{"compound": "Bernal-stacked bilayer BN in the parallel Ab Bc configuration", "system": "under a vertical pressure of 4 GPa, sites lettered from the bottom, anions in capitals", "method": "DFT (LDA)", "remark": "not checked against measurements", "vertical separation between the closest atomic planes of neighboring layers [Å]": 2.969, "potential step (top vacuum minus bottom vacuum) [mV]": 276.3, "frequency of the shearing vibration between rigid layers [1/cm]": 54.6, "interlayer breathing mode of rigid layers [1/cm]": 134.3, "difference in mean electrostatic potential at the atomic sites (upper layer minus lower) [mV]": 268.2}
{"compound": "antiparallel bilayer of MoS2 in AbA BaB stacking", "system": "sites lettered from the bottom, anions in capitals", "method": "r²SCAN+rVV10", "vertical separation between the closest atomic planes of neighboring layers [Å]": 3.124, "frequency of the shearing vibration between rigid layers [1/cm]": 21.2, "interlayer breathing mode of rigid layers [1/cm]": 37.6}